## aqueous [Zr(NO2)(OH)3(H2O)2], distorted octahedral, singlet, ligand bound by 1 O; ligand, in any protonation state: nitrite
ωB97M-V/SMD//B3LYP-D4 with no outer waters results
intrinsic atomic orbital charge on Zr: 1.71 e
intrinsic atomic orbital charge on the NO2 ligand: -0.65 e
mean intrinsic atomic orbital charge per water ligand: 0.14 e
mean intrinsic atomic orbital charge per hydroxide ligand: -0.45 e
intrinsic atomic orbital charge on the most positive H: 0.440 e

## uncharged aqueous species [Zr(HPO4)(H2PO4)(OH)(H2O)4], pentagonal bipyramidal, singlet, ligand bound by 2 phosphoryl O, protonated at phosphoryl O ×3; ligand, in any protonation state: phosphate
ωB97M-V/SMD//B3LYP-D4 with no outer waters results
intrinsic atomic orbital charge on Zr: 1.76 e
intrinsic atomic orbital charge on the H2PO4 ligand: -0.63 e
intrinsic atomic orbital charge on the HPO4 ligand: -1.43 e
intrinsic atomic orbital charge on the hydroxide ligand: -0.37 e
mean intrinsic atomic orbital charge per water ligand: 0.17 e
intrinsic atomic orbital charge on the most positive H: 0.446 e

## aqueous species ZrCl(OH)(H2O)6²⁺, dodecahedral, singlet
ωB97M-V/SMD//B3LYP-D4 with no outer waters results
intrinsic atomic orbital charge on Zr: 1.69 e
intrinsic atomic orbital charge on the Cl ligand: -0.51 e
intrinsic atomic orbital charge on the hydroxide ligand: -0.38 e
mean intrinsic atomic orbital charge per water ligand: 0.20 e
intrinsic atomic orbital charge on the most positive H: 0.447 e

## [ZrCl6]²⁻ in aqueous solution, octahedral, singlet
ωB97M-V/SMD//B3LYP-D4 with no outer waters results
intrinsic atomic orbital charge on Zr: 1.14 e
mean intrinsic atomic orbital charge per Cl ligand: -0.52 e

## uncharged aqueous species [Zr(H2NSO3)(OH)3(H2O)3], capped octahedral, singlet, ligand bound by 1 sulfuryl O; ligand, in any protonation state: sulfamate
ωB97M-V/SMD//B3LYP-D4 with no outer waters results
intrinsic atomic orbital charge on Zr: 1.72 e
intrinsic atomic orbital charge on the H2NSO3 ligand: -0.66 e
mean intrinsic atomic orbital charge per water ligand: 0.15 e
mean intrinsic atomic orbital charge per hydroxide ligand: -0.50 e
intrinsic atomic orbital charge on the most positive H: 0.434 e

## aqueous [Zr(NH3)(OH)2(H2O)5]²⁺, dodecahedral, singlet
ωB97M-V/SMD//B3LYP-D4 with no outer waters results
intrinsic atomic orbital charge on Zr: 1.75 e
intrinsic atomic orbital charge on the ammonia ligand: 0.25 e
mean intrinsic atomic orbital charge per hydroxide ligand: -0.45 e
mean intrinsic atomic orbital charge per water ligand: 0.18 e
intrinsic atomic orbital charge on the most positive H: 0.444 e